Lu2Au2Sn intermetallic (space group #136) was studied in DFT (r2SCAN), where its electronic DOS in a window of about ±0.4 eV centered on the Fermi energy equals 0.362 states/eV per atom.

Within hybrid DFT (HSE06), lead substituting for palladium (Pb_{Pd}) (site 3 of 4) in palladium bismuth oxide Pd2BiO4 (space group #2) (1 out of 8) is found to have an electronic DOS in a window of about ±0.4 eV centered on the Fermi energy of 0.010 states/eV per atom.

A neutral Au vacancy (next to 8 Au and 4 Cu) in PdAu6Cu (space group P4/mmm) (32-atom cell) was studied in r2SCAN+rVV10, where its electronic DOS in a window of about ±0.4 eV centered on the Fermi energy equals 0.296 states/eV per atom.

Within optB88-vdW, Ca2Rh4Sn3Sb (space group C222) is found to have an electronic DOS in a window of about ±0.4 eV centered on the Fermi energy of 0.532 states/eV per atom.

Nb14RuPt (space group Cmmm) was studied in r2SCAN-L, where its electronic DOS in a window of about ±0.4 eV centered on the Fermi energy equals 0.975 states/eV per atom.

Neutral antisite platinum on the aluminum sublattice (Pt_{Al}) (5-fold site) in BaPtAl6 intermetallic (space group #123) (32-atom host supercell) was studied in DFT (PBEsol), where its electronic DOS in a window of about ±0.4 eV centered on the Fermi energy equals 0.355 states/eV per atom.

Al substituting for Si in ZrCoSi (space group P4/nmm) (1 in 8) was studied in DFT (r2SCAN), where its electronic DOS in a window of about ±0.4 eV centered on the Fermi energy equals 0.656 states/eV per atom.

The neutral rhodium vacancy (V_{Rh}) in Y2Rh3Cu intermetallic (space group #166) (24-atom host supercell) was studied in hybrid DFT (HSE06), where its electronic DOS in a window of about ±0.4 eV centered on the Fermi energy equals 0.522 states/eV per atom.

Within AM05, AgSn2GeAs4 (space group #121) is found to have an electronic DOS in a window of about ±0.4 eV centered on the Fermi energy of 0.348 states/eV per atom.

Within r2SCAN+rVV10, Ni substituting for Zn (next to 1 W, 5 Zn and 8 Zr) in Zr4WZn3 (space group P4/mmm) (1 in 12) is found to have an electronic DOS in a window of about ±0.4 eV centered on the Fermi energy of 0.719 states/eV per atom.

Within hybrid DFT (HSE06), SrCa8Pd6 (space group R-3) is found to have an electronic DOS in a window of about ±0.4 eV centered on the Fermi energy of 0.384 states/eV per atom.

Within SG4, a neutral Ta vacancy in TaCu3Zn2 (space group P4/mmm) (24-atom cell) is found to have an electronic DOS in a window of about ±0.4 eV centered on the Fermi energy of 0.460 states/eV per atom.

Within DFT (r2SCAN), a neutral nitrogen interstitial (N_{i}) in Sc8CN3S3 (space group #166) (30-atom host supercell) is found to have an electronic DOS in a window of about ±0.4 eV centered on the Fermi energy of 0.283 states/eV per atom.

Chromium substituting for aluminum (Cr_{Al}) (next to 6 Al and 8 Ru) in Ru2Al3 intermetallic (space group #139) (1 out of 15) was studied in rev-vdW-DF2, where its electronic DOS in a window of about ±0.4 eV centered on the Fermi energy equals 0.431 states/eV per atom, its spin polarization P close to the Fermi level equals 21.99 %, its total magnetization of the cell equals 1.805 μB and its maximum local spin moment equals 1.811 μB.

Within hybrid DFT (HSE06), Ta12AgIr14 (space group Fmm2) is found to have an electronic DOS in a window of about ±0.4 eV centered on the Fermi energy of 0.520 states/eV per atom.

the niobium platinum silicide Nb2PtSi2 (space group #12) was studied in hybrid DFT (HSE06) (remark: doubtful: the average over energy may be far from the value at the Fermi level itself, and can even change the other way), where its electronic DOS in a window of about ±0.4 eV centered on the Fermi energy equals 0.266 states/eV per atom.